At the r²SCAN+rVV10 level, Bi7Te (Pnnm) (no spin) shows a volume of 35.0 Å³ per atom.
At the r²SCAN+U level, CaUF₆ (P31m, trigonal) shows a volume of 12.6 Å³ per atom.
At the perturbation theory (r²SCAN) level, BaTaNbSe4 (Pbcm) (temperature: 600, bands: hse06, carriers: holes, doping: 19) shows an electronic permittivity, as AMSET was given it of 11.9.
According to DFT (r2SCAN), the (150) RaAu surface (Cmcm, orthorhombic) has a surface energy of 0.44 J/m².
According to r²SCAN+rVV10, K3NbO4 (P2/c) has a magnetic moment of 0.00 μB per atom.
According to DFT (r2SCAN), SmNiC2 (Amm2) has a phonon-limited resistivity at 300 K along the best direction in r2SCAN of 37.77 μΩ cm, a ratio of the highest to the lowest resistivity by direction in r2SCAN of 3.15, a phonon-limited resistivity at 77 K by Ziman's formula in r2SCAN of 7.50 μΩ cm, a rise of the phonon-limited resistivity with temperature at 300 K of 0.420 % per K, a Drude lifetime of the electrons at 300 K in r2SCAN of 7.5 fs and a plasma energy in r2SCAN of 3.17 eV.
According to r²SCAN+rVV10, SnGeSeS (P2₁/m, monoclinic) has a bulk modulus of 30 GPa.
According to r²SCAN+rVV10, GaAlSe₃ (Cc, monoclinic) has a shear modulus of 24 GPa and a Young's modulus of 60 GPa.
According to DFT (r2SCAN), LiMgHfB₆ (P-6m2, hexagonal) has a density of 5.37 g/cm³, an energy above competing phases of 83 meV/atom, a cohesive energy of 5.62 eV/atom and a states at Fermi level of 0.15 per eV per atom.
At the HSE06+D3 level, WMo2Se2S4 (P3m1) shows a theoretical band gap of 1.23 eV.
According to hybrid DFT (HSE06), LaBiO₂Se (I4₁/amd, tetragonal) has a magnetic moment of 0.00 μB per atom.
According to r²SCAN+rVV10, the (010) surface of PbSn2GeTe4 (Cm) has a surface energy of 0.43 J/m².
According to DFT (r2SCAN), NaBi₃ (Pmmm, orthorhombic) has a volume of 31.8 Å³ per atom.
According to HSE06+D3, Sb₂OSeS (P2₁/m, monoclinic) has a volume of 21.0 Å³ per atom.
According to DFT (r2SCAN), SrGa2P2 (R-3m) has a magnetic moment of 0.00 μB per atom.
At the DFT (r2SCAN) level, LiIn₄Se₅ (R-3m, rhombohedral) shows a shear modulus of 22 GPa and a Young's modulus of 56 GPa.